Simulation summary

r2SCAN+D4 predicts that monoclinic Be2 S3 Se1 Zn2 [#6] has an electron effective mass m* of 0.54 mₑ.

DFT-LDA gives rhombohedral La1 O6 Sr2 Ta1 [#148] an electron effective mass m* of 0.65 mₑ.

r²SCAN predicts that monoclinic As3 In5 P2 [#5] has an electron effective mass m* of 0.03 mₑ.

DFT-LDA predicts that Pb3CdSe2Te2 [R3m] has an electron effective mass m* of 0.45 mₑ.

GGA-PBEsol gives trigonal Ga1 Ge1 P1 [#156] an electron effective mass m* of 0.16 mₑ.

r²SCAN gives orthorhombic Mg4 N2 Se1 [#63] an electron effective mass m* of 0.19 mₑ.

HSE06+D3(BJ) gives Ga4SeS3 [Cm] (remark: doubtful) an electron effective mass m* of 0.45 mₑ.

r²SCAN predicts that monoclinic S3 Se1 Sr5 Te1 [#8] (remark: doubtful) has an electron effective mass m* of 0.40 mₑ.

r²SCAN gives SnGe3Si6 [Imm2] (remark: doubtful: the gap is so narrow that the bands may be inverted) an electron effective mass m* of 0.27 mₑ.

r²SCAN gives KBa2AgBr6 [R3] an electron effective mass m* of 0.42 mₑ.

HLE17 predicts that Y3Sc2GaN6 [P4/mmm] has an electron effective mass m* of 0.32 mₑ.

mBEEF predicts that trigonal F6 Li1 Na1 Pd1 [#149] (remark: doubtful) has an electron effective mass m* of 4.14 mₑ.

HISS predicts that K2SCl6 [C2/m] (remark: doubtful) has an electron effective mass m* of 0.50 mₑ.

HSE gives tetragonal La1 Na1 O1 Se1 [#129] an electron effective mass m* of 0.31 mₑ.

HSE predicts that rhombohedral Hg2 Sn1 Te4 Zn1 [#160] has an electron effective mass m* of 0.14 mₑ.

r²SCAN gives LiLa2AuO2Se2 [P-4m2] an electron effective mass m* of 0.29 mₑ.